Calculated properties

Formula & Symmetry & Case & Theory & Remark & Result \\
\hline
MnCN$_2$ (manganese(II) carbodiimide) & #194 & on the lattice of CoCN2 & DFT (r2SCAN) & - & density of states within about 0.2 eV of the Fermi level 0.398 states/eV per atom; spin polarisation near the Fermi level 26.99 %; elastic constant C11 -201.5 GPa; elastic constant C12 -280.5 GPa; elastic constant C13 -70.61 GPa; elastic constant C33 507.2 GPa \\
CaNS$_3$ & #148 & - & r2SCAN+D3(BJ) & - & density of states within about 0.2 eV of the Fermi level 0.162 states/eV per atom \\
LaRuGe$_3$ & #107 & on the lattice of LaFeGe3 & optB88-vdW & - & density of states within about 0.2 eV of the Fermi level 0.384 states/eV per atom \\
HfAu4Cd & C2/m & - & DFT-PBEsol & - & density of states within about 0.2 eV of the Fermi level 0.317 states/eV per atom; shear modulus (Hill average) 39.54 GPa; Young's modulus (Hill average) 108.8 GPa; Poisson's ratio (Hill average) 0.375; longitudinal speed of sound in a polycrystal 3.458 km/s; transverse speed of sound in a polycrystal 1.546 km/s \\
Y$_2$Pt$_5$P$_2$ & #123 & on the lattice of Y2Rh5P2 & DFT (r2SCAN) & - & density of states within about 0.2 eV of the Fermi level 0.286 states/eV per atom \\
Ti6CoPt & I4/mmm & -2% biaxial strain in the (001) plane & hybrid DFT (HSE06) & doubtful: the average over energy may be far from the value at the Fermi level itself, and can even change the other way & density of states within about 0.2 eV of the Fermi level 0.840 states/eV per atom \\
Pt$_2$In & #194 & at 5 GPa & r2SCAN+SOC & - & density of states within about 0.2 eV of the Fermi level 0.282 states/eV per atom \\
PdAu$_2$F$_5$ & #12 & +2% uniaxial strain along [100], other dimensions held & DFT (LDA) & doubtful & density of states within about 0.2 eV of the Fermi level 0.323 states/eV per atom \\
Y$_3$PtAg$_2$ & #123 & - & DFT (r2SCAN) & - & density of states within about 0.2 eV of the Fermi level 0.702 states/eV per atom; shear modulus (Hill average) 33.64 GPa; Young's modulus (Hill average) 88.98 GPa; elastic constant C11 135.2 GPa; elastic constant C12 59.02 GPa; elastic constant C13 61.80 GPa \\
Rh4Cu2In2BC & I4/mmm & +2.25% shear strain between [110] and [001] & HSE12 & - & density of states within about 0.2 eV of the Fermi level 0.161 states/eV per atom; energy relative to the unstrained cell 0.704 meV/atom; shear stress 0.745 GPa \\
LaPd$_4$Al$_3$ & #12 & +2% biaxial strain in the (0001) plane, other dimensions held & DFT (r2SCAN) & - & density of states within about 0.2 eV of the Fermi level 0.461 states/eV per atom; mean in-plane stress, positive in tension 5.295 GPa \\
Ge$_3$SSe$_3$Te$_2$ & #156 & -3.6% biaxial strain in the (0001) plane & HSE06+D3(BJ) & - & density of states within about 0.2 eV of the Fermi level 0.381 states/eV per atom \\
Nb$_2$Mo$_2$CN$_3$ & #156 & - & BLYP & - & density of states within about 0.2 eV of the Fermi level 0.424 states/eV per atom \\
ψ-Au$_3$In$_2$ & - & - & DFT (LDA) & - & density of states within about 0.2 eV of the Fermi level 0.282 states/eV per atom \\
BaSr$_2$ZnSb$_2$O & #107 & - & DFT (r2SCAN) & - & density of states within about 0.2 eV of the Fermi level 0.356 states/eV per atom \\
BaCrSe3 & Pm-3m & on the lattice of BaMoSe3 & AM05 & - & density of states within about 0.2 eV of the Fermi level 1.107 states/eV per atom; spin polarisation near the Fermi level 70.93 %; largest spin moment on one atom 2.769 μB \\
Al$_5$As$_4$Sb & #166 & - & MS-B86bl & doubtful & density of states within about 0.2 eV of the Fermi level 0.289 states/eV per atom \\
IrO$_6$Sr$_2$Zr & C2/m & P = 6 GPa & DFT (r2SCAN) & - & density of states within about 0.2 eV of the Fermi level 0.333 states/eV per atom; spin polarisation near the Fermi level -90.41 %; largest spin moment on one atom 0.519 μB \\
SrNiSe$_3$ & #186 & - & DFT (LDA) & - & density of states within about 0.2 eV of the Fermi level 0.760 states/eV per atom \\
Hf$_4$C$_3$O & #65 & - & rSCAN & - & density of states within about 0.2 eV of the Fermi level 0.211 states/eV per atom \\
La2NiCuSi4 & Amm2 & - & revTPSS & - & density of states within about 0.2 eV of the Fermi level 0.291 states/eV per atom \\
Sr$_2$TiBiSe$_6$ & #148 & - & N12-SX & - & density of states within about 0.2 eV of the Fermi level 0.491 states/eV per atom \\
Ti$_5$MnRh$_4$ & #123 & - & TM & - & density of states within about 0.2 eV of the Fermi level 0.709 states/eV per atom \\
Hf & Fm-3m & - & WC & - & density of states within about 0.2 eV of the Fermi level 1.486 states/eV per atom; mean Fermi velocity 4.575 10⁵ m/s \\